Crystal	Case	Functional	Remark	Transition-state energy referenced to the vapor-phase reactant [eV]
(CH3)2NNH2* dissociation to CH3N(CH2)NH2* and H* on the PhEt-covered Mo(110) surface (1.7 PhEt/nm²)	1.75 nm² cell, PhEt: ethylbenzene	rev-vdW-DF2	this method missed its lab check on clean surfaces' barriers; the search may have missed a lower arrangement of the layer; any barrier to entering the layer is left out	-0.96